Computed values

Within LAK on r2SCAN geometries, AlP (F-43m) with Te on 1.56% of the P sites (3.8×10²⁰ cm⁻³) (periodic array of neutral dopants, at the undoped r2SCAN lattice, no spin-orbit coupling) (remark: the same calculation in HSE06 missed its lab check) is found to have a calculated change in Eg on adding as many electrons to the undoped host in jellium of -0.001 eV, an optical effective mass of the undoped host with the same number of electrons added in a jellium background of 0.419 m_e and an unscreened plasma energy ħω_p of the undoped host at the same electron density in jellium of 1.12 eV.
BP (F-43m) with Be on 3.12% of the B sites (1.3×10²¹ cm⁻³) (periodic array of neutral dopants, at the undoped r2SCAN lattice, no spin-orbit coupling) was studied in HSE06 on r2SCAN geometries (remark: this method missed its lab check), where its calculated carrier-induced bandgap shift at matched hole density (undoped host, uniform neutralising background) equals -0.018 eV, its optical effective mass of the undoped host with the same number of holes in a jellium background equals 0.411 m_e and its unscreened intraband plasma energy ħω_p of the undoped host cell charged with an equal number of holes in jellium equals 2.12 eV.
Within DFT-r2SCAN, Cl_O-doped α-Ga2O3 (R-3c) at 2.08% O-site occupancy (1.3×10^21 cm^-3) (periodic array of neutral dopants, at the undoped r2SCAN lattice, no spin-orbit coupling) (remark: the same calculation in HSE06 missed its lab check) is found to have a calculated change in Eg on adding as many electrons to the undoped host in jellium of -0.018 eV, an optical effective mass of the undoped host with the same number of electrons added in a jellium background of 0.437 m_e and an unscreened plasma energy ħω_p of the undoped host at the same electron density in jellium of 2.02 eV.
ZnO (P63mc) with P on 2.78% of the Zn sites (1.2×10²¹ cm⁻³) (periodic array of neutral dopants, at the undoped r2SCAN lattice, site symmetry m, no spin-orbit coupling) was studied in TASK on r2SCAN geometries (remark: the same calculation in HSE06 missed its lab check; another form is close in energy, and other methods may prefer it), where its calculated change in Eg on adding as many electrons to the undoped host in jellium equals -0.068 eV, its optical gap widening in a charged cell of the undoped host with as many extra electrons and a uniform positive background equals 1.225 eV, its optical effective mass of the undoped host with the same number of electrons added in a jellium background equals 0.458 m_e and its unscreened plasma energy ħω_p of the undoped host at the same electron density in jellium equals 1.88 eV.
Within DFT-r2SCAN, InSb:Se (F-43m, N_Se = 9.0×10²⁰ cm⁻³, 6.25% of Sb sites) (periodic array of neutral dopants, at the undoped r2SCAN+rVV10 lattice, no spin-orbit coupling) (remark: the same calculation in HSE06 missed its lab check) is found to have a calculated change in Eg on adding as many electrons to the undoped host in jellium of -0.004 eV.
ZnTe (F-43m) with 6.25% of the Zn atoms replaced by Li (1.1×10²¹ cm⁻³) (periodic array of neutral dopants, at the undoped r2SCAN+rVV10 lattice, no spin-orbit coupling) was studied in HSE06 on r2SCAN geometries (remark: this method missed its lab check), where its calculated carrier-induced bandgap shift at matched hole density (undoped host, uniform neutralising background) equals -0.010 eV, its absorption-edge blueshift for the pristine host with as many holes and a uniform compensating background equals 0.460 eV, its optical effective mass of the undoped host with the same number of holes in a jellium background equals 0.533 m_e and its unscreened intraband plasma energy ħω_p of the undoped host cell charged with an equal number of holes in jellium equals 1.70 eV.
Within HSE06 on r2SCAN geometries, ZnSe:Cl (F-43m, N_Cl = 6.9×10²⁰ cm⁻³, 3.12% of Se sites) (periodic array of neutral dopants, at the undoped r2SCAN lattice, no spin-orbit coupling) (remark: this method missed its lab check) is found to have a calculated change in Eg on adding as many electrons to the undoped host in jellium of -0.075 eV.
Within LAK on r2SCAN geometries, heavily Be-doped GaAlAs2 (P-4m2) with 6.25% substitution on the Ga sublattice (6.8×10²⁰ cm⁻³) (ordered alloy, periodic array of neutral dopants, at the undoped r2SCAN lattice, no spin-orbit coupling) (remark: the same calculation in HSE06 missed its lab check) is found to have a calculated carrier-induced bandgap shift at matched hole density (undoped host, uniform neutralising background) of 0.009 eV, an absorption-edge blueshift for the pristine host with as many holes and a uniform compensating background of 0.226 eV, an optical effective mass of the undoped host with the same number of holes in a jellium background of 0.500 m_e and an unscreened intraband plasma energy ħω_p of the undoped host cell charged with an equal number of holes in jellium of 1.37 eV.
GaSb (F-43m) with Ge on 3.12% of the Sb sites (5.5×10²⁰ cm⁻³) (periodic array of neutral dopants, at the undoped r2SCAN+rVV10 lattice, no spin-orbit coupling) was studied in TASK on r2SCAN geometries (remark: the same calculation in HSE06 missed its lab check), where its calculated carrier-induced bandgap shift at matched hole density (undoped host, uniform neutralising background) equals 0.001 eV, its absorption-edge blueshift for the pristine host with as many holes and a uniform compensating background equals 0.505 eV, its optical effective mass of the undoped host with the same number of holes in a jellium background equals 0.307 m_e and its unscreened intraband plasma energy ħω_p of the undoped host cell charged with an equal number of holes in jellium equals 1.57 eV.